Calculated properties

* AlMo₂W in P4₂/mmc, substitutional Re on the W site, 1 of 8 replaced: r²SCAN ΔE_sub -0.3 eV
* GaHf₅Sb₃ in P6₃/mcm, substitutional Pb on the Sb site, 1 of 12 replaced: GGA-PBEsol ΔE_sub 0.9 eV
* ordered Si₀.₅Sn₀.₅ in C2, substitutional Bi on the Sn site (site 3 of 5), 1 of 15 replaced: AM05 (remark: doubtful: it includes the strain energy of another functional's geometry) ΔE_sub 0.8 eV
* Al₂C₂Hf₃Nb in P3m1, substitutional Pb on the Al site (next to 6 Al, 3 Hf and 3 Nb), 1 of 8 replaced: r²SCAN ΔE_sub 0.3 eV
* Ag6Mo2O7F3Cl in P3m1, S substituting for O (site 2 of 3), 1 in 14: r²SCAN ΔE_sub 1.8 eV
* Pt2Si in I4/mmm, Cu substituting for Si, 1 in 8: MACE-MPA-0 (machine-learned potential) (remark: doubtful: the cell's symmetry or starting geometry may have kept it from a lower structure) ΔE_sub 2.0 eV
* CaGeIn in P6₃/mmc, substitutional Ta on the Ca site (next to 6 Ge), 1 of 12 replaced: OFR2 (remark: doubtful: it includes the strain energy of another functional's geometry) ΔE_sub 3.6 eV
* 1T-hafnium(IV) telluride in P3̄m1, substitutional Ga on the Hf site, 1 of 9 replaced: r²SCAN (remark: doubtful: it includes the strain energy of another functional's geometry) ΔE_sub 3.0 eV
* As₃Se₂ in R3̄m, substitutional Pb on the As site (3-fold site), 1 of 21 replaced: PET-MAD-S 1.6 (machine-learned potential) (remark: doubtful: it includes the strain energy of another functional's geometry) ΔE_sub -1.1 eV
* La2CoCuC in P4/mmm, Ag substituting for Cu, 1 in 6: GGA-PBEsol ΔE_sub -0.4 eV
* AgCRuY₂ in P4/mmm, substitutional Cu on the Ag site, 1 of 6 replaced: GGA-PBEsol ΔE_sub 0.5 eV
* Nb7Ru6B8 in P6/m, P substituting for B (6-fold site), 1 in 16: GGA-PBEsol ΔE_sub -0.2 eV
* Hf₃N₄Sr in P6₃/mmc, substitutional As on the N site (6-fold site), 1 of 24 replaced: MACE-MPA-0 (machine-learned potential) ΔE_sub 3.8 eV
* Ca₄NPd₂ in I4/mmm, substitutional F on the N site, 1 of 5 replaced: GGA-PBEsol ΔE_sub -4.1 eV
* Ge₃Si₅Sn₄ in Pm, substitutional Mg on the Sn site (next to 2 Si and 2 Sn), 1 of 8 replaced: PET-OMat-S (machine-learned potential) ΔE_sub 0.5 eV
* ordered Sr₀.₇₅Ca₀.₂₅O in Pm3̄m, substitutional S on the O site (next to 6 Sr), 1 of 16 replaced: r²SCAN+D4 ΔE_sub 3.0 eV
* Ca2Rh4NiB4 in Fmmm, Co substituting for Rh (site 1 of 2), 1 in 12: r²SCAN ΔE_sub 1.1 eV
* As₃Ga₇InP₅ in Pm, substitutional N on the P site (site 1 of 5), 1 of 10 replaced: r²SCAN ΔE_sub 1.6 eV
* digallium pentatelluride (Ga₂Te₅) in I4/m, substitutional Ta on the Ga site, 1 of 8 replaced: r²SCAN ΔE_sub 1.9 eV
* ordered W₀.₈₇₅Mo₀.₁₂₅ in R3̄m, substitutional Nb on the Mo site, 1 of 4 replaced: PET-OMAD-S (machine-learned potential) ΔE_sub -0.2 eV
* normal spinel nickel(II) aluminate, substitutional Sn on the Al site, 1 of 16 replaced: r²SCAN (remark: doubtful: the cells may be in different spin or electronic states, so their differences needn't come from the stated change) ΔE_sub 1.4 eV
* S₂SeZn₃ in P6₃mc, substitutional Ga on the Zn site (next to 3 S and 1 Se), 1 of 24 replaced: GGA-PBEsol (remark: doubtful) ΔE_sub 1.4 eV
* CaZn2P2 in P-3m1, Se substituting for P, 1 in 12: optB88-vdW (remark: doubtful: it includes the strain energy of another functional's geometry) ΔE_sub 0.1 eV
* CuMn₂S₄ in I4₁/amd, substitutional Zn on the Mn site, 1 of 8 replaced: HSE ΔE_sub 1.1 eV
* Nb₅Se₄ in I4/m, substitutional Re on the Nb site (7-fold site), 1 of 15 replaced: r²SCAN+rVV10 (remark: doubtful: it includes the strain energy of another functional's geometry) ΔE_sub 2.5 eV
* Ni₅Si in P6̄2m, substitutional Mn on the Ni site (next to 9 Ni and 3 Si), 1 of 30 replaced: GGA-PBEsol ΔE_sub 0.2 eV
* W2MoVS8 in Imm2, P substituting for S (site 3 of 4), 1 in 16: rVV10 ΔE_sub 1.9 eV
* As₂Nb₅P₄Ta in P1, substitutional W on the Ta site, 1 of 4 replaced: GGA-PBEsol ΔE_sub 1.0 eV
* Cd₃Mg₂S₄Te in I4̄m2, substitutional Ag on the Cd site (next to 4 S), 1 of 15 replaced: r²SCAN ΔE_sub 2.1 eV
* CaCu3S3 in R-3, Ba substituting for Ca, 1 in 8: OFR2 (remark: doubtful: it includes the strain energy of another functional's geometry) ΔE_sub 0.4 eV
* B₃CsH₃ in Fm3̄m, substitutional C on the B site, 1 of 24 replaced: r²SCAN (remark: doubtful) ΔE_sub 2.9 eV
* tricalcium divanadate (Ca₃V₂O₈) in C2/m, substitutional Ti on the vanadium site, 1 of 8 replaced: HSE ΔE_sub 1.5 eV